- bare Mo(110) surface versus the β-Si3N4(0001) surface with 6.0 OH per nm² and 6.0 NH per nm², initial uptake of MoF6 with no inhibitor, precursor supplied at 10 Pa: transition-state theory on rev-vdW-DF2//r2SCAN+rVV10 (no better than guessing on published processes) (remark: this method missed its lab check on sticking probabilities; first steps on ideal surfaces, not a film's selectivity; the slab has a lower form; this approach missed its lab check on selectivity; uptake on Mo(110) may be too high) log10 of the uptake rate on Mo(110) over that on hydroxylated Si3N4 at 250 °C 9.8, log10 of the uptake rate on Mo(110) over that on hydroxylated Si3N4 at 400 °C 8.4, log10 of the uptake rate on Mo(110) over that on hydroxylated Si3N4 at 550 °C 7.5